First-principles data

compound & symmetry & theory & E_form [eV per atom] \\
\hline
RbGe2SbCl8 & P-1 & r2SCAN+rVV10 & -1.19 \\
LaCe3B24 & P4/mmm & r2SCAN meta-GGA & -0.60 \\
platinum(II) sulfate (PtSO4) & P42/m & r2SCAN meta-GGA & -0.98 \\
LaMgSiH & P4/nmm & r2SCAN meta-GGA & -0.65 \\
NbFe2Pt8 & C2/m & r2SCAN meta-GGA & -0.42 \\
Fe2CoRuP2 & Pmc21 & r2SCAN meta-GGA & -0.42 \\
SrCaB2O5 & Pbca & r2SCAN meta-GGA & -3.05 \\
Hf2MoRu5B2 & P4/mbm & r2SCAN meta-GGA & -0.62 \\
Ho3Al2 & P42/mnm & r2SCAN meta-GGA & -0.39 \\
MgGaAlTeSe3 & P1 & r2SCAN+rVV10 & -0.93 \\
HfRhGe & Pnma & r2SCAN meta-GGA & -0.94 \\
Mg2Au9Zn & P4/mmm & r2SCAN meta-GGA & -0.30 \\